Computed values

Calculations on the Nb-Cu-Ga compound Nb4CuGa in I422 with r2SCAN yield a volume of 16.5 Å³/atom.

With r2SCAN, we obtain for YRh2B2C in I4/mmm a calculated band gap of 0.00 eV.

Calculations on hexagonal molybdenum disilicide with r2SCAN yield a density of 6.322 g/cm³, a mean distance to the nearest neighbour of 2.556 Å, a lattice constant a of 4.587 Å, a lattice constant c of 6.579 Å and a mean distance from the Mo site to its 10 nearest neighbours of 2.616 Å. In experiments on it, the density is 6.32 g/cm³ (β, CrSi2 type) and a = 4.596, c = 6.55 Å (CrSi2 type, hexagonal, 300 K).

With AM05, we obtain for the strontium titanium fluoride SrTiF5 in C2/c (external pressure of 6 GPa) a largest spin moment on one atom of 0.904 μB.